Crystal, System, Theory, Remark, Result
wurtzite GaN doped with 16.7% La on the cation sites, "(0001) film at -2% biaxial strain, one quasi-random Ga40La8N48 cell, uniform polarization reversal through the layered hexagonal structure", GGA-PBEsol, not checked against measurements, "switching barrier Eb 448.0 meV per formula unit; energy of the switched state relative to the initial state, with the dopant sites unchanged 10.6 meV per formula unit; switched charge density along c divided by two (Ps) 128.6 μC/cm2"
the reaction cyclo[CCHCHCHCH]* + O* → cyclo[CCCHCHCH]* + OH* on Mo(111), -, rev-vdW-DF2, this method missed its lab check, activation energy relative to the separately adsorbed reactants 1.03 eV
substitutional Pt at a site 4.7 Å below the Al(111) surface, -, BEEF-vdW on rescaled rev-vdW-DF2 geometries, "the same calculation in rev-vdW-DF2 missed its lab check on pure metals; run without spin, though it may be magnetic", "ΔE_sub (Pt from Pt(s), Al to Al(s)) -1.77 eV"
Rh(cyclo-C(CHCH3)CHCHCHCH)* → Rh* + cyclo-C(CHCH3)CHCHCHCH* on Rh(211), -, RPBE//rev-vdW-DF2, this method puts whole depositions too far uphill, ΔE of reaction with adsorbates at infinite separation 0.23 eV
gas-phase DEA reaction IrO2Br + e⁻ → IrO2 + Br⁻, -, ωB97M-V//ωB97X-D3(BJ), not checked against measurements, thermochemical onset at 0 K -0.44 eV
gas-phase oxidative addition Rh(MeCp) + H2O → RhH(MeCp)(OH), -, ωB97M-V//ωB97X-D3(BJ), this method missed its lab check on activation energies, H(TS) − H(separated reactants) at 298 K on the singlet (S = 0) surface 31.2 kJ mol⁻¹
Mn substituting for Si at the coincidence interface of C54 TiSi2(001) with Si-terminated 3C-SiC(111), "one solute atom per 0.59 nm², matched at 3:7 surface cells, rotated by 10.7°, SiC strained by 1.6% and 1%, with a the shortest axis and c the longest", r²SCAN, "this method missed its lab check; an idealized interface, with no sites tried inside the SiC; includes a transfer of charge that parted faces wouldn't have", "effect of solute on work of separation, per solute atom, Rice-Wang (positive = cohesion-enhancing, negative = embrittling), SiC-side fracture surface carrying the solute 1.24 eV; ΔW_sep (solute on the SiC fracture surface) 0.34 J m-2"
"Al:Hf0.5Zr0.5O2 in the antipolar Pbca phase, 6.25 cation% Al, with compensating V_O on 1.56% of O sites", "clamped to the polar phase's (001) plane at -1% biaxial strain, in its own lowest orientation, one quasi-random Hf15Zr15Al2O63 cell", r2SCAN+rVV10, -, "unit-cell volume per cation site 32.72 Å³; (σxx + σyy)/2 with z along the plane normal, tensile positive -2.5 GPa"